Computed values

r2SCAN meta-GGA predicts that Na2AuTl (P63/mmc) has a crystal density of 7.54 g/cm³, an energy above the convex hull of competing phases of -6 meV/atom, a cohesive energy E_c of 2.17 eV/atom and an electronic DOS g(E_F) of 0.37 per eV per atom.
r2SCAN meta-GGA gives Cu2GeSe3 (P3) a calculated band gap E_g of 0.00 eV. In the lab, Cu2GeSe3 (monoclinic) shows a band gap of 0.78 eV.
DFT (PBE) predicts that Ca2TaN3 (Cmc21) has a volume per atom of 16.5 Å³/atom.
r2SCAN+rVV10 predicts that Tl3SbTeSe2 (P21) has a crystal density of 7.64 g/cm³, an energy above the convex hull of competing phases of 13 meV/atom and a cohesive energy E_c of 2.90 eV/atom.
HSE06 hybrid DFT predicts that Ba2PdO2Cl2 (I4/mmm) has a calculated band gap E_g of 0.54 eV.
an optimally tuned hybrid predicts that LiMgF3 (R3c) has a calculated band gap E_g of 13.80 eV.
r2SCAN meta-GGA predicts that LiZnAs (P63mc) has a crystal density of 4.91 g/cm³, an energy above the convex hull of competing phases of 34 meV/atom and a cohesive energy E_c of 2.57 eV/atom. In experiments on LiZnAs (zincblende, F-43m), the density is 4.58 g/cm³.
r2SCAN+D4 predicts that Pt2C2O2Cl3 (P1) (no spin) has an E_f of -0.63 eV/atom.
PBEsol+DMFT at 600 K, paramagnetic gives KCuNiF6 (P42/mmc) (double counting: following, kelvin: 600) an energy gap from paramagnetic DMFT of 5.3 eV, a largest PM-state long-lived site magnetic moment along one axis calculated with DMFT of 1.9 μ_B and a largest instantaneous local magnetic moment along one axis from DMFT of 1.92 μ_B.
r2SCAN+rVV10 gives Rb2K2AuSb (P-6m2) a magnetization M of 0.00 Bohr magnetons per atom.
r2SCAN meta-GGA gives Ra2CuWO6 (I4/mmm) an E_f of -2.41 eV/atom.
r2SCAN meta-GGA predicts that EuBeCl4 (I41/a) has a crystal density of 3.67 g/cm³, an energy above the convex hull of competing phases of 27 meV/atom and a cohesive energy E_c of 4.04 eV/atom.